Within r2SCAN, Re at the (11-21)[1-100] symmetric tilt grain boundary in hcp Ru (substituting on the most open Ru site, one solute atom per 0.84 nm²) (remark: this method missed its lab check) is found to have a segregation energy from a substitutional site in bulk Ru (negative if bound) of -0.03 eV.